| formula | space group | system | method | remark | result |
|---|---|---|---|---|---|
| tetragonal tantalum titanium vanadium carbide Ta₃TiVC₅ | I4mm | - | DFT-r2SCAN | - | density of states within about 0.4 eV of the Fermi level 0.382 states/eV per atom |
| M'-type YbTaO₄ | - | (010) surface, thickness t = 5.3 Å | DFT-PBEsol | 4f levels left out | computed smallest direct gap 4.696 eV |
| ScAgSe2 | P212121 | (010) surface, 9.8 Å film | HISS | - | ionization energy 6.60 eV |
| Cs2NbSBr5 | I4mm | neutral Br vacancy (site 1 of 2), 36-atom cell | DFT-HSE06 | - | computed widest gap near the Fermi level 1.752 eV; computed gap between filled and empty levels 0.599 eV; net spin moment of the cell 1 μB; largest spin moment on one atom 0.808 μB |
| tetragonal intermetallic SrZn₂InGa | I4mm | neutral Zn-site vacancy, relative to the pure elements, supercell of 25 atoms | DFT-HSE06 | doubtful: it includes the strain energy of another functional's geometry | defect formation energy 0.95 eV |
| rhombohedral In₄P₃As | R3m | (112̄0) surface, thickness t = 8.4 Å | r2SCAN+D4 | - | computed band gap 1.50 eV |
| triclinic BaCu₂Sb₂Se₆ | P1̄ | (010) surface, thickness t = 6.8 Å | DFT-r2SCAN | - | surface energy 0.08 J/m2 |
| Sc4In3N7 | Imm2 | neutral In-on-Sc antisite (site 2 of 4), 28-atom cell | r2SCAN0 | - | computed widest gap near the Fermi level 3.353 eV; computed gap between filled and empty levels 3.353 eV |
| Pd3NiZn2 | Cmmm | (010) surface, 6.3 Å film | DFT-PBEsol | - | work function 4.91 eV |
| orthorhombic indium aluminum sulfide InAlS₂ | Ima2 | (010) surface, thickness t = 4.5 Å | DFT-PBEsol | - | surface energy 0.54 J/m2 |
| PtPdGe4 | R-3m | neutral Pd-on-Pt antisite, 24-atom cell, from the pure elements | DFT-r2SCAN | - | defect formation energy 0.44 eV |
| rhombohedral intermetallic Ca₄Ga₂Al | R3̄m | neutral Ca-site vacancy (11-fold site), 28-atom simulation cell | DFT-PBEsol | - | density of states within about 0.4 eV of the Fermi level 0.692 states/eV per atom |